Computed values

SbCl in P2₁/m by r2SCAN+D4 => E_f -0.59 eV atom⁻¹
RbAgAu in P4/nmm by vdW-DF3-opt2 => E_f -0.06 eV atom⁻¹
holmium digallide (HoGa₂) in P6/mmm by r2SCAN => E_f -0.75 eV atom⁻¹
SbPSe₃ in Cc by r2SCAN+rVV10 => E_f -0.11 eV atom⁻¹